r²SCAN gives the (010) surface of Sc6Ge2PTe3 in C2/m (11.8 Å film) a near-Fermi-level density of states (DOS, window half-width ≈ 0.2 eV) of 0.381 states/eV per atom.